Within PBEsol with a finer k-mesh on r2SCAN+rVV10 geometries, a shorted capacitor of polar (Pca21) Hf0.5Zr0.5O2 (001) between Mo(110) electrodes (8 cation planes thick, ordered alloy, bcc Mo strained to fit the film, abrupt single-domain model, polarization counted from cubic fluorite, polarized from bottom to top, with one O vacancy between cation planes 5 and 6 from the bottom, on a site that is threefold in the bulk, one per 79 Å², neutral cell) (remark: not checked against measurements; the defect is spread over several sites) is found to have a vacancy formation energy (relative to O2 at 0 K, uncorrected) of 6.09 eV.
Within PBEsol with a finer k-mesh on r2SCAN+rVV10 geometries, a shorted capacitor of polar (Pca21) Hf0.5Zr0.5O2 (001) between Pt(110) electrodes (8 cation planes thick, ordered alloy, fcc Pt strained to fit the film, abrupt single-domain model, polarization counted from cubic fluorite, polarized from bottom to top, with one O vacancy in the outermost layer at the top interface, one per 79 Å², neutral cell) (remark: not checked against measurements; the electrode is strained by up to 5.7%; an electrode reconstructed; includes a change in the film far from the defect) is found to have a vacancy formation energy (relative to O2 at 0 K, uncorrected) of 2.73 eV.
Within LDA on r2SCAN+rVV10 geometries, a slab of Pca2_1 Hf0.5Zr0.5O2(111) in contact on both sides with the (111) surface of short-circuited rhodium electrodes (6 cation planes thick, ordered alloy, fcc Rh strained to fit the film, abrupt single-domain model, polarization counted from cubic fluorite, polarized from bottom to top, with one O vacancy just above cation plane 5 from the bottom (by its place in the cubic fluorite), on a site that is threefold in the bulk, one per 45 Å², neutral cell) (remark: not checked against measurements; the defect is spread over several sites) is found to have a vacancy formation energy (relative to O2 at 0 K, uncorrected) of 5.05 eV.
a shorted capacitor of polar (Pca21) HfO2 (111) between Ru(0001) electrodes (6 cation planes thick, hcp Ru strained to fit the film, abrupt single-domain model, polarization counted from cubic fluorite, polarized from bottom to top, with one O vacancy in the outermost layer at the top interface, one per 45 Å², neutral cell) was studied in LDA on r2SCAN+rVV10 geometries (remark: not checked against measurements), where its vacancy formation energy (relative to O2 at 0 K, uncorrected) equals 4.27 eV.